monoclinic Ca3Ag2Zn intermetallic (C2/m, #12), Cd on the Ag site (Cd_Ag), 1-in-8 replacement by DFT-HSE06 → density of states within about 0.4 eV of the Fermi energy 0.636 states/eV per atom
LaIrIn4 (Pmma), neutral Ir vacancy, 24-atom cell by HSE12 (remark: doubtful: the average over energy may be far from the value at the Fermi level itself, and can even change the other way) → density of states within about 0.4 eV of the Fermi energy 0.294 states/eV per atom
NbMoSSe3 (Pmm2), neutral Mo-on-Nb antisite (next to 6 Se), 24-atom cell by MGGAC → density of states within about 0.4 eV of the Fermi energy 0.399 states/eV per atom
VMo2CrN4 (P-6m2), W substituting for Mo, 1 in 8 by DFT-r2SCAN → density of states within about 0.4 eV of the Fermi energy 0.471 states/eV per atom